Calculated properties

crystal & space group & system & method & magnetic moment [μB per atom] \\
\hline
rhombohedral Co2AgCu(11-20) surface & R-3m & 7.7 Å film & HSE & 1.00 \\
tetragonal FePd4(1 1 0) surface & I4/m & 4.3 Å film & optPBE-vdW & 0.92 \\